1. NaAlSnO4 [P-6, no. 174], compare: mixture: PBEsol against the same mixture PBEsol energy relative to the mixture of competing phases 35 meV per atom
2. HfZr5Ir3 [Fmmm], compare: mixture: PBEsol against the same mixture PBEsol energy relative to the mixture of competing phases 9 meV per atom
3. Li5Nd3C2 [P4/mmm, no. 123], compare: mixture: PBEsol against the same mixture PBEsol energy relative to the mixture of competing phases 34 meV per atom
4. SrUTi2O6 [Pmn2_1, no. 31], compare: mixture: PBEsol against the same mixture PBEsol energy relative to the mixture of competing phases 101 meV per atom